First-principles data

GLLB-SC predicts that an ultrathin sheet of Sb$_2$Se$_2$Te (+0.8% equibiaxial in-plane strain) has a mean electron effective mass of 0.14 electron masses.

DFT (r2SCAN) predicts that Ba$_2$HfZrO$_6$ [P4/mmm] has a mean electron effective mass of 0.53 electron masses.

r2SCAN+rVV10 gives ScTaCl$_8$ [P2] a mean electron effective mass of 2.86 electron masses.

DFT (PBEsol) predicts that octalithium plumbate [R$\bar{3}$] (uniaxial strain ε = -1.6% along [0001]) has a mean electron effective mass of 0.69 electron masses.

DFT (PBEsol) gives Sb2WO6 [Aea2] (+4.5% biaxial strain in the (010) plane, other dimensions held) (remark: doubtful) a mean electron effective mass of 1.09 electron masses.

DFT (r2SCAN) predicts that HfWO5 [Pmn21] has a mean electron effective mass of 0.83 electron masses.

GLLB-SC gives silica [P6$_4$22] a mean electron effective mass of 0.56 electron masses. Experimentally, SiO2 (amorphous) has an electron mass of 0.5 m_e (film, tunnelling effective mass, thermally grown thin oxide, Fowler-Nordheim tunnelling).

DFT-LDA gives ordered AlP$_{0.25}$As$_{0.75}$ [R3m] a mean electron effective mass of 0.35 electron masses.

DFT (PBE) predicts that Sn$_2$CO$_6$ [C222] has a mean electron effective mass of 0.40 electron masses.

DFT (r2SCAN) gives YScIn$_2$N$_4$ [Cm] ([001], [010] shear strain component = +4.5%) a mean electron effective mass of 0.18 electron masses.

DFT (PBE) predicts that BaSrHf2O6 (barium strontium hafnium oxide) [P4/nbm] has a mean electron effective mass of 0.55 electron masses.

PBEsol+D3 predicts that Lu$_3$CuS$_3$Te$_2$ [P$\bar{6}$2m] has a mean electron effective mass of 0.60 electron masses.

DFT (r2SCAN) predicts that Ge$_2$ZrSiO$_6$ [P4/mmm] has a mean electron effective mass of 0.24 electron masses.

DFT (PBEsol) predicts that Ba2SnTiO6 [Fm-3m] has a mean electron effective mass of 0.47 electron masses.

DFT-LDA predicts that InAl3O6 [C2/m] has a mean electron effective mass of 0.36 electron masses.

PBE+D3(BJ) gives WSSe [P$\bar{3}$m1] (uniaxial strain ε = +1% along [11$\bar{2}$0]) (remark: doubtful) a mean electron effective mass of 0.52 electron masses.

DFT (PBEsol) gives lithium indium diselenide [P$\bar{4}$m2] a mean electron effective mass of 0.15 electron masses.

DFT (PBEsol) predicts that CuGaS2 [P63/mmc] has a mean electron effective mass of 0.29 electron masses. In experiments on CuGaS2 (I-42d), the electron mass is 0.13 m_e (phase-shift-difference).

DFT (r2SCAN) gives LiBiTiSnO6 [R3] (+1.5% uniaxial strain along [11-20]) (remark: doubtful) a mean electron effective mass of 2.15 electron masses.

DFT (PBEsol) predicts that an ultrathin sheet of tin telluride (remark: doubtful) has a mean electron effective mass of 0.07 electron masses.

DFT (PBEsol) predicts that K$_2$TaNbO$_6$ [P4/mmm] (remark: doubtful) has a mean electron effective mass of 0.39 electron masses.

rev-vdW-DF2 gives AlBN$_2$ [P$\bar{6}$m2] a mean electron effective mass of 0.78 electron masses.

rSCAN predicts that Li$_5$InN$_2$Te [P4/mmm] has a mean electron effective mass of 0.24 electron masses.

AM05 predicts that Mg$_4$NSbCl$_2$ [I$\bar{4}$m2] has a mean electron effective mass of 0.17 electron masses.

DFT (PBEsol) gives LaScSi$_2$O$_7$ [C2] (pressurized to 12 GPa) (remark: doubtful) a mean electron effective mass of 2.20 electron masses.

PBE+D3(BJ) predicts that Sn4S7Se [Pm] (remark: doubtful) has a mean electron effective mass of 0.36 electron masses.

DFT (r2SCAN) predicts that copper(I) selenide [Pn$\bar{3}$m] (pressurized to 3 GPa) has a mean electron effective mass of 0.25 electron masses.

LAK gives AgCdVO$_4$ [Pnma] a mean electron effective mass of 0.94 electron masses.

DFT (PBE) predicts that ordered Cs$_{0.5}$Li$_{1.5}$S [P$\bar{3}$m1] (under biaxial strain of -2% in the (0001) plane) has a mean electron effective mass of 0.44 electron masses.

DFT-LDA gives ScTaO4 [Cmmm] (remark: doubtful) a mean electron effective mass of 0.83 electron masses.

DFT (PBEsol) gives a sheet of PbSeO3 (-1.5% biaxial strain in its plane) (remark: doubtful) a mean electron effective mass of 1.12 electron masses.

PBE+SOC gives KBiTi$_2$O$_6$ [Fm$\bar{3}$m] (pressurized to 4 GPa) (remark: doubtful) a mean electron effective mass of 0.34 electron masses.